First-principles data

Formula & Symmetry & Case & Functional & Remark & Overall reaction energy per atom removed [eV] \\
\hline
fluorinated bixbyite In2O3(111), with 3.4 F per nm² & - & reaction In* + 3 F* + pyridine(g) → In vacancy + InF3(py)(g) (py = pyridine) at a top In atom (originally bonded to 3 O and 3 F), 1.78 nm² cell & HSE06-D3(BJ)//r2SCAN+rVV10 & not checked against measurements & 4.56 \\
(010) YF$_{3}$ surface & - & reaction Y* + 3 F* + 3 H2(g) → Y vacancy + YH3(g) + 3 HF(g) at a top Y atom (originally bonded to 8 F), 1.66 nm² cell & r2SCAN+rVV10 & this method missed its lab check on which materials etch & 14.03 \\
ScF$_{3}$ (bulk) & Pm-3m & etch reaction ScF3(s) + HNMe2(g) → ScF2(NMe2)(g) + HF(g) & HSE06-D3(BJ)//r2SCAN+rVV10 & only r2SCAN+rVV10 has a lab check's verdict & 4.86 \\
clean (-111)-oriented slab of monoclinic HfO$_{2}$ & - & reaction Hf* + 4 CH3OH(g) → Hf vacancy holding 4 H + Hf(OCH3)4(g) at a top Hf atom (originally bonded to 6 O), 1.31 nm² cell & rev-vdW-DF2//r2SCAN+rVV10 & r2SCAN+rVV10 missed its lab check on which materials etch & -0.66 \\
bulk Cu & Fm-3m & etch reaction Cu(s) + HCl(g) + NH3(g) → CuCl(NH3)(g) + 0.5 H2(g) & r2SCAN+rVV10 & - & 0.38 \\
(0001) LaF$_{3}$ surface & - & reaction La* + 3 F* + 2 SiBr4(g) → La vacancy + LaFBr2(g) + 2 SiFBr3(g) at a top La atom (originally bonded to 9 F), 1.33 nm² cell & rev-vdW-DF2//r2SCAN+rVV10 & r2SCAN+rVV10 missed its lab check on which materials etch & 4.45 \\
NiCl$_{2}$ (bulk) & R-3m & etch reaction NiCl2(s) + TMEDA(g) → NiCl2(TMEDA)(g) (TMEDA = tetramethylethylenediamine) & ωB97M-V//r2SCAN+rVV10 & only r2SCAN+rVV10 has a lab check's verdict & 0.12 \\
GaF$_{3}$(01-12) slab at its fivefold-coordinated site & - & reaction Ga* + 3 F* + PMe3(g) → Ga vacancy + GaF3(PMe3)(g) at a top Ga atom (originally bonded to 5 F), 2.01 nm² cell & r2SCAN+rVV10 & not checked against measurements & 2.91 \\
β-ZrF4(-111) & - & reaction Zr* + 4 F* + 4 CH4(g) → Zr vacancy + Zr(CH3)4(g) + 4 HF(g) at a top Zr atom (originally bonded to 6 F), 1.80 nm² cell & ωB97M-V//r2SCAN+rVV10 & r2SCAN+rVV10 missed its lab check on which materials etch & 12.58 \\
fluorinated α-Al2O3(0001), with 15.3 F per nm² & - & reaction Al* + 3 F* + 2 CO(g) → Al vacancy + AlF3(CO)2(g) at a top Al atom (originally bonded to 3 O and 3 F), 1.37 nm² cell & RPBE//r2SCAN+rVV10 & not checked against measurements & 1.74 \\
(110) ZnF$_{2}$ surface & - & reaction Zn* + 2 F* + CH4(g) → Zn vacancy + ZnF(CH3)(g) + HF(g) at a top Zn atom (originally bonded to 5 F), 1.65 nm² cell & rev-vdW-DF2//r2SCAN+rVV10 & r2SCAN+rVV10 missed its lab check on which materials etch & 3.64 \\
bulk ZnO & P63mc & etch reaction ZnO(s) + 2 iPrOH(g) → Zn(OiPr)2(g) + H2O(g) & r2SCAN+rVV10 & - & 2.04 \\